Calculated properties

SevenNet-0 (machine-learned potential) run on Na3Mn2BiO6 (C2) finished: min. optical phonon freq. at Γ (imag. as negative) = 67.62 cm^-1
BEEF-vdW run on Sr-Ag-Cu compound Sr4AgCu3 (#25) finished: electronic DOS in a window of about ±0.2 eV centered on the Fermi energy = 0.573 states/eV per atom
SOGGA run on double perovskite La2FeCoO6 (#148) finished: largest local magnetic moment (spin contribution) = 3.534 Bohr magnetons, median ħω of optical transitions = 1.182 eV
HISS run on Nb-W compound NbW4 (#87) finished: V/N = 16.1 Å³/atom
PBEsol run on cesium potassium tin arsenide (CsKSn2As2) (#156) finished: Debye temperature ΘD from the average sound velocity = 191.6 K
TASK run on Rh-Zn compound RhZn13 (#12) finished: calculated band gap = 0.00 eV
PBEsol run on Mn-Pt-Pd-Ni compound Mn2PtPdNi2 (#123), under 4 GPa (remark: doubtful) finished: magnetocrystalline anisotropy K per atom (K > 0 for an easy axis) = 0.231 meV atom⁻¹, MAE density (easy axis if positive) = 2.930 MJ/m³
SOGGA run on Li2NiO2 (P-3m1), spins parallel finished: largest local magnetic moment (spin contribution) = 1.501 Bohr magnetons
PBEsol run on Pd-Pt compound PdPt4 (#12), -0.5% axial strain in the [010] direction finished: V/N = 14.9 Å³/atom
r2SCAN run on Ag2BiSbO4 (#5) finished: formation energy from the elements = -0.86 eV atom⁻¹
rVV10 run on CaH2Te2 (#164) finished: min. optical phonon freq. at Γ (imag. as negative) = 71.00 cm^-1
DD-RSH-CAM run on AlBr2I (#12) finished: calculated minimum vertical band gap = 5.044 eV
LDA run on Nb2TaSiGe5 (#5), under biaxial strain of -1.2% in the (001) plane (remark: doubtful) finished: electronic DOS in a window of about ±0.2 eV centered on the Fermi energy = 0.395 states/eV per atom
HSE06 run on K2MnGeF6 (#148), 120° spin spiral (remark: doubtful: the k-mesh, or the interpolation on it, may be too coarse) finished: energy relative to the ferromagnetically initialized state = -3.685 meV per Mn atom
r2SCAN run on CaTiIrAl (P4222) finished: formation energy from the elements = -0.39 eV atom⁻¹
PBEsol run on InB3P4 (P-4m2) finished: V/N = 14.3 Å³/atom